Calculations on famatinite-type In₀.₂₅Ga₀.₇₅N with HSE06 yield an average volume per atom of 12.3 A^3/atom. With vdW-DF2, we obtain for Zn₂SnSi₂O₈ in C2/m a theoretical largest energy gap near the Fermi level of 1.794 eV and a theoretical energy of the lowest unoccupied state relative to the highest occupied state of 1.794 eV. With MACE-MPA-0 (machine-learned potential), we obtain for BaVNiAs₂ in I-4m2 a formation energy per atom of -0.71 eV atom⁻¹. Calculations on Pb at a substitutional site in hcp Al in P6₃/mmc (1 in every 48 substituted) with r2SCAN-L yield a DOS within ~0.4 eV of E_F of 0.440 states/eV per atom.